ZrNb(PO4)3 in R3c by r2SCAN meta-GGA => frequency of the most intense IR-active phonon 906 1/cm, highest infrared intensity among the vibrational modes 6341 km/mol, infrared intensity sum 26527 km/mol, max. polar LO freq. 1266 1/cm
AsS5F in #1 by r²SCAN+rVV10 and r²SCAN => frequency of the most intense IR-active phonon 554 1/cm, highest infrared intensity among the vibrational modes 435 km/mol, infrared intensity sum 809 km/mol, max. polar LO freq. 574 1/cm
ZnGa2Te2Se2 in P1 by r²SCAN+rVV10 and r²SCAN => frequency of the most intense IR-active phonon 197 1/cm, highest infrared intensity among the vibrational modes 212 km/mol, infrared intensity sum 1260 km/mol, max. polar LO freq. 259 1/cm
copper zinc oxide Cu2ZnO3 in #59 by r²SCAN and HSE06 => frequency of the most intense IR-active phonon 478 1/cm, highest infrared intensity among the vibrational modes 1073 km/mol, infrared intensity sum 2996 km/mol, max. polar LO freq. 648 1/cm
high-temperature tetragonal La2NiO4 by PBEsol+U => frequency of the most intense IR-active phonon 250 1/cm, highest infrared intensity among the vibrational modes 2252 km/mol, infrared intensity sum 5787 km/mol, max. polar LO freq. 710 1/cm
BaSr3Te4 in Pm-3m by r²SCAN+rVV10 and r²SCAN => frequency of the most intense IR-active phonon 110 1/cm, highest infrared intensity among the vibrational modes 1066 km/mol, infrared intensity sum 1234 km/mol, max. polar LO freq. 160 1/cm
ZnAl4S7 in Pmn21 by r²SCAN+rVV10 and r²SCAN => frequency of the most intense IR-active phonon 450 1/cm, highest infrared intensity among the vibrational modes 765 km/mol, infrared intensity sum 5193 km/mol, max. polar LO freq. 554 1/cm
barium dysprosium zinc oxide Ba5Dy8Zn4O21 in #87 by r2SCAN meta-GGA => frequency of the most intense IR-active phonon 326 1/cm, highest infrared intensity among the vibrational modes 5946 km/mol, infrared intensity sum 27752 km/mol, max. polar LO freq. 602 1/cm
LaAgP4O12 in #14 by r2SCAN meta-GGA => frequency of the most intense IR-active phonon 1007 1/cm, highest infrared intensity among the vibrational modes 2144 km/mol, infrared intensity sum 13984 km/mol, max. polar LO freq. 1317 1/cm
MnGa4O8 in C2/m by r²SCAN+U and HSE06 => frequency of the most intense IR-active phonon 549 1/cm, highest infrared intensity among the vibrational modes 2812 km/mol, infrared intensity sum 10343 km/mol, max. polar LO freq. 807 1/cm
cubic perovskite LiBaF3 by r2SCAN meta-GGA => frequency of the most intense IR-active phonon 379 1/cm, highest infrared intensity among the vibrational modes 681 km/mol, infrared intensity sum 1366 km/mol, max. polar LO freq. 501 1/cm
InPSeS3 in P1 by r²SCAN+rVV10 and r²SCAN => frequency of the most intense IR-active phonon 528 1/cm, highest infrared intensity among the vibrational modes 436 km/mol, infrared intensity sum 1946 km/mol, max. polar LO freq. 569 1/cm
CaMg2Al2N4 in Cm by r2SCAN meta-GGA => frequency of the most intense IR-active phonon 714 1/cm, highest infrared intensity among the vibrational modes 1217 km/mol, infrared intensity sum 8728 km/mol, max. polar LO freq. 836 1/cm
α-AgSbS2 in #15 by r2SCAN meta-GGA => frequency of the most intense IR-active phonon 278 1/cm, highest infrared intensity among the vibrational modes 288 km/mol, infrared intensity sum 1158 km/mol, max. polar LO freq. 336 1/cm
CsOsO3N in #62 by r2SCAN meta-GGA => frequency of the most intense IR-active phonon 890 1/cm, highest infrared intensity among the vibrational modes 440 km/mol, infrared intensity sum 1338 km/mol, max. polar LO freq. 1091 1/cm
SrZrWO6 in P-31c by r2SCAN meta-GGA => frequency of the most intense IR-active phonon 415 1/cm, highest infrared intensity among the vibrational modes 3612 km/mol, infrared intensity sum 10167 km/mol, max. polar LO freq. 731 1/cm